Simulation summary

Boltzmann equation in r2SCAN gives Ba2W2N5 (C2/m) (remark: without scattering by spins) a max-to-min anisotropy ratio of the phonon thermal conductivity at 300 K from r²SCAN BTE calculations of 1.41, a lattice thermal conductivity along the least conductive direction at 300 K (BTE, r2SCAN) of 1.98 W/m·K and an avg. lattice thermal conductivity (LTC) at 300 K with the r2SCAN meta-GGA of 2.36 W/m·K.
Boltzmann equation in r2SCAN predicts that Gd3YO6 (R-3) (remark: without scattering by spins) has a max-to-min anisotropy ratio of the phonon thermal conductivity at 300 K from r²SCAN BTE calculations of 1.10, a lattice thermal conductivity along the least conductive direction at 300 K (BTE, r2SCAN) of 9.52 W/m·K and an avg. lattice thermal conductivity (LTC) at 300 K with the r2SCAN meta-GGA of 10.13 W/m·K.